Simulation summary

Hf₂S₅SeSn (space group No. 156), +3% biaxial strain parallel to (0001) by rev-vdW-DF2 → directionally averaged hole effective mass (harmonic mean) 0.389 m₀, avg. in-plane stress (+ = tension) 4.168 GPa
Cs₂MnBr₄ (cesium tetrabromomanganate(II)) (space group No. 139) by r2SCAN (remark: not the ground state) → directionally averaged hole effective mass (harmonic mean) 0.553 m₀, G_Hill 7.09 GPa, Hill-averaged Young's modulus 18.73 GPa, C11 32.36 GPa, C12 9.36 GPa, C13 10.37 GPa
AgNbO₄Rb₂ (space group No. 121) by PBEsol → directionally averaged hole effective mass (harmonic mean) 1.907 m₀
C₇H₈S (space group No. 4), +1.2% biaxial strain parallel to (010) by EV93 → directionally averaged hole effective mass (harmonic mean) 5.808 m₀
CaGe₂MgP₄ (space group No. 82), in the unit cell of CaMgSi₂P₄ by EV93 → directionally averaged hole effective mass (harmonic mean) 0.515 m₀
O₇SrTi₃ (space group No. 11), -1% [100] uniaxial strain by PBEsol → directionally averaged hole effective mass (harmonic mean) 2.158 m₀, energy difference ΔE with respect to the unstrained lattice 0.689 meV per atom, longitudinal stress in uniaxial tension (+) or compression (−) -1.650 GPa
Ba₄CaO₅ (space group No. 87) by r2SCAN → directionally averaged hole effective mass (harmonic mean) 0.974 m₀
Mg₂Rb₄SiSn (space group No. 38) by r2SCAN → directionally averaged hole effective mass (harmonic mean) 1.364 m₀, G_Hill 7.20 GPa, Hill-averaged Young's modulus 18.40 GPa, ν_VRH 0.277, longitudinal sound speed in the polycrystalline material 2.923 km s⁻¹
Cd₅MgS₆ (space group No. 21) by BEEF-vdW → directionally averaged hole effective mass (harmonic mean) 0.400 m₀
BaFScSi (space group No. 129) by PBEsol (remark: doubtful) → directionally averaged hole effective mass (harmonic mean) 0.970 m₀
Mg₄O₇Zn₃ (space group No. 166), P = 2 GPa by LAK → directionally averaged hole effective mass (harmonic mean) 1.288 m₀
BeS (beryllium sulphide) (space group No. 164) by LDA → directionally averaged hole effective mass (harmonic mean) 0.735 m₀
HgBr₂ (mercury(II) bromide) (space group No. 36) by r²SCAN+rVV10 (remark: doubtful) → directionally averaged hole effective mass (harmonic mean) 1.316 m₀
BaZnO₂ (barium zincate) (space group No. 152), -1.6% biaxial strain parallel to (101̄0) by optB88-vdW (remark: doubtful) → directionally averaged hole effective mass (harmonic mean) 2.708 m₀
Mg₂TiO₄ (magnesium orthotitanate) (space group No. 74), biaxially strained by -2.4% in the (010) plane, cell otherwise fixed by PBEsol (remark: doubtful) → directionally averaged hole effective mass (harmonic mean) 2.004 m₀
Al₆SSe₅ (space group No. 156), +3% biaxial strain parallel to (0001) by LDA → directionally averaged hole effective mass (harmonic mean) 0.523 m₀